Simulation summary

ordered La₂GaAl₂Sn₀.₅Ge₀.₅ (Imm2, #44); HSE06 (remark: doubtful: the cell and its end members may not have kept one structure); energy of mixing ΔE_mix (reference states: La₂GaAl₂Ge and La₂GaAl₂Sn, both in space group P6̄m2) -0.757 meV/atom